{"formula": "rhombohedral Ba2LaRuO6", "sg": "R-3", "case": "biaxial ε∥ = +0.75%, (0001) plane", "xc": "PBEsol+DMFT", "remark": "not the ground state", "largest screened d-shell local moment in the paramagnetic phase [Bohr magnetons]": 2.394, "largest instantaneous d-electron local moment [Bohr magnetons]": 2.704}
{"formula": "Cr3Si", "sg": "Pm-3n", "case": "-2% biaxial strain in the (111) plane", "xc": "PBEsol+DMFT", "largest screened d-shell local moment in the paramagnetic phase [Bohr magnetons]": 0.124, "largest instantaneous d-electron local moment [Bohr magnetons]": 1.903, "quasiparticle mass enhancement": 1.226}
{"formula": "rhombohedral VN2S6", "sg": "R3", "case": "biaxial ε∥ = +1.5%, (0001) plane", "xc": "PBEsol+DMFT", "largest screened d-shell local moment in the paramagnetic phase [Bohr magnetons]": 0.155, "largest instantaneous d-electron local moment [Bohr magnetons]": 1.782, "quasiparticle mass enhancement": 1.063}
{"formula": "ScRhCu2", "sg": "P4/mmm", "xc": "PBEsol+DMFT", "largest screened d-shell local moment in the paramagnetic phase [Bohr magnetons]": 0.035, "largest instantaneous d-electron local moment [Bohr magnetons]": 1.131, "quasiparticle mass enhancement": 1.009}
{"formula": "CoAuP", "sg": "P4/nmm", "xc": "PBEsol+DMFT", "largest screened d-shell local moment in the paramagnetic phase [Bohr magnetons]": 0.140, "largest instantaneous d-electron local moment [Bohr magnetons]": 1.363, "quasiparticle mass enhancement": 1.206}
{"formula": "tetragonal Fe4Ga3", "sg": "I4/mmm", "xc": "PBEsol+DMFT", "largest screened d-shell local moment in the paramagnetic phase [Bohr magnetons]": 1.743, "largest instantaneous d-electron local moment [Bohr magnetons]": 2.307}
{"formula": "hexagonal BaPdO3", "sg": "P6322", "xc": "PBEsol+DMFT", "largest screened d-shell local moment in the paramagnetic phase [Bohr magnetons]": 0.029, "largest instantaneous d-electron local moment [Bohr magnetons]": 1.112}
{"formula": "tetragonal NiPtAl2", "sg": "I-4m2", "xc": "PBEsol+DMFT", "largest screened d-shell local moment in the paramagnetic phase [Bohr magnetons]": 0.024, "largest instantaneous d-electron local moment [Bohr magnetons]": 0.956, "quasiparticle mass enhancement": 1.121}
{"formula": "MoN2", "sg": "P63/mmc", "case": "+0.8% uniaxial strain along [1-100]", "xc": "PBEsol+DMFT", "largest screened d-shell local moment in the paramagnetic phase [Bohr magnetons]": 0.064, "largest instantaneous d-electron local moment [Bohr magnetons]": 1.669}
{"formula": "monoclinic Ta5Ni", "sg": "C2/m", "xc": "PBEsol+DMFT", "largest screened d-shell local moment in the paramagnetic phase [Bohr magnetons]": 0.105, "largest instantaneous d-electron local moment [Bohr magnetons]": 1.079, "quasiparticle mass enhancement": 1.069}
{"formula": "tetragonal LiNi2P2", "sg": "I4/mmm", "case": "biaxial ε∥ = +1.5%, (001) plane", "xc": "PBEsol+DMFT", "largest screened d-shell local moment in the paramagnetic phase [Bohr magnetons]": 0.057, "largest instantaneous d-electron local moment [Bohr magnetons]": 0.993, "quasiparticle mass enhancement": 1.221}
{"formula": "orthorhombic Ca2NiPtGa", "sg": "Imm2", "case": "under 6 GPa", "xc": "PBEsol+DMFT", "largest screened d-shell local moment in the paramagnetic phase [Bohr magnetons]": 0.033, "largest instantaneous d-electron local moment [Bohr magnetons]": 0.922, "quasiparticle mass enhancement": 1.071}
{"formula": "orthorhombic Cs2Au2TiS4", "sg": "C222", "xc": "PBEsol+DMFT", "largest screened d-shell local moment in the paramagnetic phase [Bohr magnetons]": 0.047, "largest instantaneous d-electron local moment [Bohr magnetons]": 1.502}
{"formula": "tetragonal LaNiSb2", "sg": "P4/nmm", "case": "biaxial ε∥ = -0.5%, (110) plane", "xc": "PBEsol+DMFT", "largest screened d-shell local moment in the paramagnetic phase [Bohr magnetons]": 0.076, "largest instantaneous d-electron local moment [Bohr magnetons]": 0.956, "quasiparticle mass enhancement": 1.198}
{"formula": "monoclinic TaVC", "sg": "Cm", "xc": "PBEsol+DMFT", "largest screened d-shell local moment in the paramagnetic phase [Bohr magnetons]": 0.118, "largest instantaneous d-electron local moment [Bohr magnetons]": 1.793, "quasiparticle mass enhancement": 1.146}
{"formula": "trigonal PbTiS2Se2", "sg": "P3m1", "case": "constrained to the SnTiS2Se2 lattice", "xc": "PBEsol+DMFT", "largest screened d-shell local moment in the paramagnetic phase [Bohr magnetons]": 0.068, "largest instantaneous d-electron local moment [Bohr magnetons]": 1.438, "quasiparticle mass enhancement": 1.007}
{"formula": "Sr2RhAuN", "sg": "P4/mmm", "xc": "PBEsol+DMFT", "largest screened d-shell local moment in the paramagnetic phase [Bohr magnetons]": 0.091, "largest instantaneous d-electron local moment [Bohr magnetons]": 1.158, "quasiparticle mass enhancement": 1.052}
{"formula": "orthorhombic Lu2Pd2Ge", "sg": "Immm", "xc": "PBEsol+DMFT", "largest screened d-shell local moment in the paramagnetic phase [Bohr magnetons]": 0.000, "largest instantaneous d-electron local moment [Bohr magnetons]": 0.760, "quasiparticle mass enhancement": 1.008}
{"formula": "cubic Zr2MoAu", "sg": "Fm-3m", "xc": "PBEsol+DMFT", "largest screened d-shell local moment in the paramagnetic phase [Bohr magnetons]": 0.105, "largest instantaneous d-electron local moment [Bohr magnetons]": 1.691, "quasiparticle mass enhancement": 1.030}
{"formula": "rhombohedral LaTiP2", "sg": "R-3m", "xc": "PBEsol+DMFT", "largest screened d-shell local moment in the paramagnetic phase [Bohr magnetons]": 0.175, "largest instantaneous d-electron local moment [Bohr magnetons]": 1.552, "quasiparticle mass enhancement": 1.155}
{"formula": "tetragonal Sr2AuCoSi2", "sg": "P-4m2", "xc": "PBEsol+DMFT", "remark": "not the ground state", "largest screened d-shell local moment in the paramagnetic phase [Bohr magnetons]": 0.797, "largest instantaneous d-electron local moment [Bohr magnetons]": 1.533, "quasiparticle mass enhancement": 2.075}
{"formula": "trigonal Hf2Nb2CN3", "sg": "P-3m1", "xc": "PBEsol+DMFT", "largest screened d-shell local moment in the paramagnetic phase [Bohr magnetons]": 0.014, "largest instantaneous d-electron local moment [Bohr magnetons]": 1.575, "quasiparticle mass enhancement": 1.038}
{"formula": "Mn2As", "sg": "P4/nmm", "case": "+1% uniaxial strain along [100]", "xc": "PBEsol+DMFT", "largest screened d-shell local moment in the paramagnetic phase [Bohr magnetons]": 3.662, "largest instantaneous d-electron local moment [Bohr magnetons]": 3.790}
{"formula": "tetragonal Mn3Co4Ge", "sg": "I4/mmm", "case": "biaxial ε∥ = +0.8%, (100) plane", "xc": "PBEsol+DMFT", "largest screened d-shell local moment in the paramagnetic phase [Bohr magnetons]": 3.386, "largest instantaneous d-electron local moment [Bohr magnetons]": 3.574}